Q: What does r²SCAN give for an O atom (bonded to 1 In, 1 Ga and 2 Zn; 3.81 Å from the defect) at interstitial H (charge -1; as a hydroxyl; nearest metals Zn at 2.5 Å, Ga at 2.6 Å, Ga at 2.6 Å, Zn at 2.7 Å and In at 3.0 Å) in amorphous InGaZnO₄ (a-InGaZnO₄) (remark: not checked against measurements; a learned potential made the glass; it may ionize in a larger cell; metals trap two of the electrons, and in HSE06 such forms are almost never as stable as charge +1; includes a lasting rearrangement of the glass; without the cell's charged background, about 0.2 eV higher per unit of positive charge; with the core hole its sign may differ)?
A: The initial-state O 1s binding-energy shift (relative to its element's mean in the defect-free film) is 0.08 eV and the initial-state O 1s binding-energy shift (relative to the same atom without the defect) is 0.17 eV.